At the rev-vdW-DF2 level, the 1,3-c-C6H8 adsorbate on Ir(211) (chd: 1,3-cyclohexadiene) (remark: this method missed its lab check on binding energies) shows a Gibbs free energy change on adsorption (harmonic) at 200 °C and 10 Pa of -2.02 eV, a Gibbs free energy change on adsorption (harmonic) at 300 °C and 10 Pa of -1.74 eV and a Gibbs free energy change on adsorption (harmonic) at 400 °C and 10 Pa of -1.46 eV.

At the r2SCAN+rVV10//rev-vdW-DF2 level, the cyclo-C(CHCH3)CHCHCHCH adsorption structure on Mo(110) (remark: the same calculation in rev-vdW-DF2 missed its lab check on binding energies) shows a Gibbs free energy change on adsorption (harmonic) at 200 °C and 10 Pa of -2.75 eV, a Gibbs free energy change on adsorption (harmonic) at 300 °C and 10 Pa of -2.45 eV and a Gibbs free energy change on adsorption (harmonic) at 400 °C and 10 Pa of -2.15 eV.

At the RPBE//rev-vdW-DF2 level, CH2NH* on Ru(0001) (remark: the same calculation in rev-vdW-DF2 missed its lab check on binding energies) shows a Gibbs free energy change on adsorption (harmonic) at 200 °C and 10 Pa of 0.28 eV, a Gibbs free energy change on adsorption (harmonic) at 300 °C and 10 Pa of 0.55 eV and a Gibbs free energy change on adsorption (harmonic) at 400 °C and 10 Pa of 0.81 eV.

At the rev-vdW-DF2 level, IrH(PF3)4 on the Si-terminated IrSi(011) surface (axes b < a < c) (remark: this method missed its lab check on binding energies) shows a Gibbs free energy change on adsorption (harmonic) at 200 °C and 10 Pa of 0.58 eV, a Gibbs free energy change on adsorption (harmonic) at 300 °C and 10 Pa of 0.89 eV and a Gibbs free energy change on adsorption (harmonic) at 400 °C and 10 Pa of 1.20 eV.